Calculated properties

Formula, Space group, Method, Result
Ta2NiZn3, P63/mmc, r²SCAN, shear modulus G 103 GPa; Young's modulus E 260 GPa; Poisson's ratio 0.26; density 12.2 g/cc; hydrostatic bulk modulus 182 GPa; universal anisotropy index A^U 0.02
Mg2PSe, Cmmm, r2SCAN shifted to the HSE06 gap, long-wavelength index of refraction 2.57; high-frequency dielectric constant ε_∞ 6.62; n(589 nm) 2.81; birefringence in the long-wavelength limit 0.145; birefringence Δn at 589 nm 0.147; optical absorption edge at 1 μm⁻¹ (direct transitions only) 2.17 eV